r2SCAN+rVV10, against HSE06's band edges run on Bi2Te3 (C2/m), interstitial H finished: formation energy of H_i⁺ at the VBM = 0.69 eV
r2SCAN+rVV10, against HSE06's band edges run on ScTeI (Pmmn), interstitial H finished: formation energy of H_i⁺ at the VBM = 1.31 eV
r2SCAN, against HSE06's band edges run on Nb8 O14 Sr1 (#55), interstitial hydrogen atom finished: formation energy of H_i⁺ at the VBM = -0.69 eV
r2SCAN+rVV10, against HSE06's band edges run on luzonite-type In0.75Ga0.25As (#215), interstitial hydrogen atom finished: formation energy of H_i⁺ at the VBM = 1.27 eV
r2SCAN+rVV10, against HSE06's band edges run on RbNa2Bi (Pmmn), interstitial H finished: formation energy of H_i⁺ at the VBM = 0.80 eV
r2SCAN, against HSE06's band edges run on YSc2N3 (P-3m1), interstitial H finished: formation energy of H_i⁺ at the VBM = 0.23 eV
r2SCAN, against HSE06's band edges run on CdO (Fm-3m), interstitial H finished: formation energy of H_i⁺ at the VBM = -0.62 eV
r2SCAN, against HSE06's band edges run on ordered CdSe0.75S0.25 (#31), interstitial hydrogen atom finished: formation energy of H_i⁺ at the VBM = 0.36 eV
r2SCAN, against HSE06's band edges run on imiterite (Ag2HgS2) (#14), interstitial hydrogen atom finished: formation energy of H_i⁺ at the VBM = -0.08 eV
r2SCAN, against HSE06's band edges run on vysotskite (PdS) (#84), interstitial hydrogen atom finished: formation energy of H_i⁺ at the VBM = 0.00 eV
r2SCAN, against HSE06's band edges run on Cu2HgGeSe2S2 (C2), interstitial H finished: formation energy of H_i⁺ at the VBM = 0.93 eV
r2SCAN+rVV10, against HSE06's band edges run on CdSb2 (I4122), interstitial H finished: formation energy of H_i⁺ at the VBM = 0.82 eV